Calculated properties

With optPBE-vdW, we obtain for tetragonal ScZr2Al (No. 123) (remark: doubtful) a mean Fermi speed of 2.270 10⁵ m/s.
With MS-PBEl, we obtain for TaAu2Cu (P4mm) (remark: doubtful) a mean Fermi speed of 4.788 10⁵ m/s.
With PBEsol, we obtain for tetragonal Y2NiGa (No. 123) (remark: doubtful) a mean Fermi speed of 3.780 10⁵ m/s.
Calculations on orthorhombic MoNi (No. 51) with PBEsol (remark: doubtful) yield a mean Fermi speed of 3.245 10⁵ m/s.
With HSE06, we obtain for cubic In2AuAg (No. 225) (using the Mg2AuAg cell parameters) (remark: doubtful) a mean Fermi speed of 11.96 10⁵ m/s.
With r2SCAN, we obtain for tetragonal SrHfAu2 (No. 123) (using the SrHfPd2 cell parameters) (remark: doubtful) a mean Fermi speed of 4.242 10⁵ m/s.
Calculations on tetragonal Pt2CdAl (No. 123) with PBEsol+SOC (remark: doubtful) yield a mean Fermi speed of 7.250 10⁵ m/s.
Calculations on tetragonal Ba2AgCu (No. 123) with r2SCAN (remark: doubtful) yield a mean Fermi speed of 4.010 10⁵ m/s.
With PBEsol, we obtain for cubic Nb2CrMn (No. 225) (using the Nb2CrRu cell parameters) (remark: doubtful) a mean Fermi speed of 3.835 10⁵ m/s.
Calculations on hexagonal ZrPdGa (No. 187) with r2SCAN+SOC yield a mean Fermi speed of 4.278 10⁵ m/s.
With HSE06, we obtain for L12 Ni3Ge a mean Fermi speed of 1.889 10⁵ m/s.
Calculations on LaBr2 (R3m) (+2.4% biaxial strain in the (0001) plane, other dimensions held) with r2SCAN+D4 yield a mean Fermi speed of 0.959 10⁵ m/s, an E_strain of 7.573 meV atom⁻¹ and a mean biaxial stress (tension positive) of 1.389 GPa.